{"formula": "tetragonal (P42/nmc) ZrO2 with Ca on 6.25% of the cation sites and compensating vacancies on 3.12% of the O sites", "case": "clamped to the polar phase's (111) plane at -2% biaxial strain, in its own lowest orientation, one quasi-random Zr30Ca2O62 cell", "xc": "r2SCAN", "remark": "the same calculation in r2SCAN+rVV10 missed its lab check; the tetragonal cell is distorted, and is tetragonal only on average", "energy relative to the antipolar Pbca film [meV per formula unit]": -25.2}